Calculated properties

crystal, space group, case, method, remark, result
TiZnF₆, R-3, zinc-on-titanium antisite defect, HSE06, -, (-1/-2) level relative to the valence band maximum 2.84 eV; (-1/-2) level's depth below the conduction band minimum 3.71 eV
ordered Zr₀.₅Ti₀.₅S₂, P2/m, -, r2SCAN+rVV10, -, calculated E_g (monolayer) 0.72 eV; calculated monolayer direct band gap 0.76 eV
HfPdF₆ (100), Fm-3m, "top layer F, then PdHfF₄, from the bulk band edges", HSE06, -, ionization energy 9.8 eV
wurtzite ZnO, -, magnesium-sulfur pair (Mg(Zn)–S(O)), HSE06, the host may rearrange around S_O(+2), "binding energy E_b ((Mg(Zn)–S(O))⁺² from Mg(Zn)⁰ + S(O)⁺², positive = bound) -0.34 eV"
Ga₀.₆₃₁In₀.₃₆₉P, F-43m, statistically disordered mixed crystal, r2SCAN+rVV10, -, formation energy -0.4 eV atom⁻¹
FeBaKO₃ (010), Cmce, "top layer K, then O, from the bulk band edges", HSE06, -, ionization energy 4.0 eV
In₂Cu₂Se₃S, C2, "indium-on-copper antisite defect, in the growth that favours it most", r2SCAN with HSE06 band edges, further charges may be stable, E_form at the VBM (q = +2) -0.51 eV; E_form at the VBM (q = +1) 0.34 eV; E_form at the VBM (q = 0) 1.22 eV
HfCa₂O₄, Pbam, "promethium-on-calcium substitution, in the growth that favours it most", r2SCAN with HSE06 band edges, further charges may be stable, formation energy ΔE_f with the Fermi level at the center of the bandgap -1.60 eV
β-Ga₂O₃, C2/m, calcium-gallium pair (Ca(Ga)–Gaᵢ), HSE06, -, (+2/0) level relative to the valence band maximum 3.99 eV; (+2/0) level's depth below the conduction band minimum 0.19 eV
ZrHSeBr, R3m, -, r2SCAN+rVV10, -, d_NN(Zr–H) 2.08 Å; d_NN(Zr–Se) 2.70 Å; d_NN(H–Br) 2.77 Å
Sb₂S₃, P-1, "sulfur-site vacancy, site 2i at 0.28 0.43 0.61, in the growth that favours it most", r2SCAN+rVV10 with HSE06 band edges, "further charges may be stable; From another starting structure this defect rearranged the whole cell, so a lower form exists, its energies are upper limits, and its levels may be wrong", E_form at the VBM (q = +2) -0.34 eV; E_form at the VBM (q = +1) 0.25 eV; E_form at the VBM (q = 0) 0.68 eV; E_form at the VBM (q = -1) 2.93 eV; E_form at the VBM (q = -2) 5.21 eV
In₄GeSb₂Te (001), I-42m, "top layer half a plane of In, then GeTe, from the bulk band edges", r2SCAN+rVV10, -, ionization energy 4.5 eV
MgCu₂SiS₄ (010), Pmn2₁, "top layer 2 S, then 2 Cu, from the bulk band edges", r2SCAN, -, ionization energy 5.2 eV
Al0.367Ga0.633N, P63mc, random alloy, r2SCAN, -, ΔH_mix 3.8 meV/atom; symmetric Margules parameter W 0.033 eV per shared site; crystallographic density D_x 5.13 g/cc; (V − V_Vegard)/V_Vegard 0.0 %
ScPtSn, P-62c, "(0001) surface, ending in Pt over 3 Sn", r2SCAN, -, work function φ 4.5 eV
SnPtCa₂O₆, P2₁/c, tin-on-platinum antisite defect, r2SCAN with HSE06 band edges, "Its formation energy is below zero at every Fermi level, so either the crystal takes up this defect in bulk, or a competing phase that would limit it isn't listed", unpaired-spin count for q = +1 1; unpaired-spin count for q = 0 0.00
La4Al2O9, P21/c, "La on Al's site, site 4e at 0.15 0.19 0.62", HSE06, -, (-2/-3) level relative to the valence band maximum 5.55 eV; (-2/-3) level's depth below the conduction band minimum 0.16 eV
LaMn2O5, Pbam, "(100) surface, ending in LaO2 over MnO2, from the bulk band edges", r2SCAN+U, -, ionization energy 5.3 eV
perovskite UKO₃, -, "neutral uranium-site vacancy, U-rich", r2SCAN+U, -, defect formation energy 10.4 eV
Sr₂CuAs₂O₈ (310), C2/m, "top layer 3 O, then O", r2SCAN, -, γ_surf 0.6 J m-2
La₂Ba₂Se₅ (100), Cmce, "top layer Ba, then 2 Se, from the bulk band edges", HSE06, -, EA 1.0 eV
Nb₄BaO₆, P4/mmm, "neutral barium-site vacancy, Ba-rich", r2SCAN, -, defect formation energy 4.1 eV
FeAg₃F₈ (110), P1, "top layer 2 F, then F and F, from the bulk band edges", r2SCAN, -, ionization energy 8.3 eV
GaRhFeHf (110), F-43m, "top layer GaRhFeHf, then GaRhFeHf", r2SCAN, -, γ_surf 2.0 J m-2
nevskite (BiSe), P-3m1, "neutral Bi vacancy, site 2d at 1/3 2/3 0.28, Bi-rich", r2SCAN+rVV10, -, defect formation energy 1.1 eV
NbO, Pm-3m, Al at infinite dilution, r2SCAN, it replaces Nb; with a chemical potential of -0.38 eV for the replaced atom, solution energy E_sol (elemental solute reference) 0.48 eV
La7GdO12, I212121, "(101) surface, ending in La over LaGdO6, from the bulk band edges", HSE06, -, EA 0.1 eV
Sr7CaPt2O12, R32, "(02-21) surface, ending in O over Sr2O (out of Sr2O2) and O, from the bulk band edges", r2SCAN, -, EA 1.1 eV
Lu₂Ge₂O₇, P-1, "germanium-on-lutetium antisite defect, site 2i at 0.23 0.45 0.24", r2SCAN with HSE06 band edges, -, luminescence band width at 300 K for capture of a hole by the defect with charge -1 0.68 eV
Ag3PSe4, Pmn21, "Sr on Ag's site, site 2a at 0 0.16 0", r2SCAN with HSE06 band edges, -, (+1/-1) level relative to the valence band maximum 1.15 eV; (+1/-1) level's depth below the conduction band minimum 0.26 eV
baddeleyite-type HfO₂, -, strontium-vacancy pair (Sr(Hf)–V(O)), HSE06, the host may rearrange around Sr_Hf–v_O(+2); a lower state of Sr_Hf–v_O(+2) may be missing, (+2/0) level relative to the valence band maximum 0.76 eV; (+2/0) level's depth below the conduction band minimum 4.92 eV
Ba2Mg12Al5, R-3m, "neutral Mg vacancy, site 18h at 0.16 0.84 0.18, Mg-rich", r2SCAN, -, E_f (unrelaxed) 0.97 eV